First-principles data

Fe5Co2(10-14) (R-3m) | DFT-r2SCAN | work function: 4.12 eV
LiHf3Si3(113) (C2/m) | DFT-r2SCAN | work function: 4.19 eV
CrAl3(111) (Pm-3m) | DFT-r2SCAN | work function: 4.43 eV
Ni3AlO6(0001) (P-3m1) | DFT-r2SCAN | work function: 5.07 eV
SmSnBi (Cmcm), (150) surface | r2SCAN+rVV10 | work function: 4.01 eV
MnGe (P213), (110) surface | DFT-r2SCAN | work function: 4.68 eV
LaAu2Al3(21-31) (P6/mmm) | DFT-r2SCAN | work function: 4.10 eV
VFe4Co (P4/mmm), (111) surface | DFT-r2SCAN | work function: 4.31 eV
TiVW2(100) (Immm) | DFT-r2SCAN | work function: 3.93 eV
Ti4AgIn(131) (Cmmm) | DFT-r2SCAN | work function: 4.41 eV
Mg4CuIn3(103) (P4/mmm) | DFT-r2SCAN | work function: 3.86 eV
MnMoN2 (Pbcm), (001) surface | DFT-r2SCAN | work function: 3.66 eV
VPt8 (I4/mmm), (411) surface | DFT-r2SCAN | work function: 5.34 eV
hcp cobalt(10-10) (P6_3/mmc) | DFT-r2SCAN | work function: 4.74 eV; vs experiment: Co (hcp, P63/mmc): work function = 5 eV
Mg4CuIn(130) (C2/c) | DFT-r2SCAN | work function: 3.74 eV
kotulskite (palladium monotelluride) (P6_3/mmc), (10-10) face | r2SCAN+rVV10 | work function: 4.97 eV
Pd5Te2(001) (C2/m) | DFT-r2SCAN | work function: 4.86 eV
Y2CuGe3(20-21) (P6/mmm) | r2SCAN+rVV10 | work function: 4.02 eV
Zr3P(411) (P4_2/n) | DFT-r2SCAN | work function: 3.72 eV
Sc5MgIn3 (P63/mcm), (11-22) surface | DFT-r2SCAN | work function: 3.81 eV
ThRu3C(111) (Pm-3m) | DFT-r2SCAN | work function: 4.19 eV
CsCl-type ScIr(210) | DFT-r2SCAN | work function: 3.58 eV
Ca4Bi3(100) (I-43d) | DFT-r2SCAN | work function: 3.29 eV
Sc4RhIn(110) (F-43m) | DFT-PBEsol | work function: 3.88 eV